With HSE06+BSE, we obtain for ordered Mg<sub>0.5</sub>Zn<sub>0.5</sub>O (P-4m2) (-4.5% biaxial strain in the (001) plane) a refractive index at 589 nm including excitonic effects of 1.992.